Calculated properties

In (I4/mmm), body-centred tetragonal structure, in shear on (011) along [100], other stresses relaxed by r2SCAN meta-GGA (remark: this method missed its lab check; in r2SCAN the structure is unstable, or nearly so, even before it's strained; so low a stress is rough, and there may be a later peak; the functionals may not fail in the same way; earlier instabilities weren't tested) → theoretical shear strength normalised by the shear modulus 0.049
GeTe (R3m), polar rhombohedral structure, in shear on (0001) along [-12-10], other stresses relaxed by r2SCAN meta-GGA (remark: this method missed its lab check; the functionals may not fail in the same way) → theoretical shear strength normalised by the shear modulus 0.043